transition-state theory on rev-vdW-DF2//r2SCAN+rVV10 gives the reaction SiH(NMe2)3 → Si(NMe2)3* + H* (SiH(NMe2)3 = tris(dimethylamino)silane) at a full inhibitor layer of (dimethylamino)trimethylsilane (bound by SiMe3(NMe2) → SiC5H14N* + ½ H2; 2.0 per nm²) on clean W(110) (1.48 nm² cell, gas at 10 Pa) (remark: not checked against measurements; a product has no bond to the surface, and might desorb; from a constrained structure, not a true saddle; other bonds change too; with estimated vibrations) a log10 of the rate constant of the reverse reaction in s⁻¹ at 250 °C of -18.1.
transition-state theory on r2SCAN+rVV10 predicts that the reaction MoCl5 → MoCl4* + Cl* at a full inhibitor layer of bis(dimethylamino)dimethylsilane (bound by SiMe2(NMe2)2 → SiC6H17N2* + ½ H2; 1.9 per nm²) on clean Ru(0001) (1.57 nm² cell, gas at 10 Pa) (remark: not checked against measurements; an unconfirmed saddle; the inhibitors move aside, over an unknown barrier; with estimated vibrations) has a log10 of the rate constant of the reverse reaction in s⁻¹ at 400 °C of 11.7 and a base-10 logarithm of the reactive sticking coefficient, 400 °C of 0.0.